Simulation summary

Calculations on a C atom (bonded to 2 H, C and Al; one of 2 alike) of intact adsorbed AlEt3 on bare (001) surface of monoclinic HfO2 (adsorbed at a surface density of 0.95 × 10¹⁴ per cm²) with r²SCAN ΔSCF on r²SCAN+rVV10 geometries (remark: its lab check passed, but had no case like this; the surface is metastable, as it has a lower form; at best metastable, as a reacted form is lower) yield a C 1s binding energy (referenced to the vacuum level of the adsorbate-free surface, calibrated to one measured line) of 288.72 eV.